B3As2Sb (I-4m2), Ge substituting for As, 1 in 10
functional: r2SCAN meta-GGA
lattice parameter along the a axis: 3.493 Å
unit-cell edge length c: 14.88 Å
⟨dNN⟩ (dopant site, 4-fold coordination): 2.109 Å
volumetric strain based on volume per atom: -0.044 %

HfTi3Pd2 (110) (P4mm, #99), 8.8 Å film
functional: HSE06 hybrid DFT
remark: doubtful: it includes the strain energy of another functional's geometry
specific surface energy: 2.04 J m-2

NbS2 (niobium disulfide) (R3m, #160), nanosheet, 4 layers
functional: rVV10
work function: 5.49 eV

Ca2MgZn3 (P63/mmc, #194)
functional: SG4
density of states within about 0.4 eV of the Fermi energy: 0.545 states/eV per atom